ωB97X-D3(BJ) predicts that gaseous SiF3(dmae) (name: (2-dimethylaminoethoxy)trifluorosilane) has a ∠(F–Si–N)_max of 177 deg, a min ∠F-Si-O of 96 deg, a ∠(F–Si–O)_max of 124 deg and a N–Si–O valence angle of 82 deg.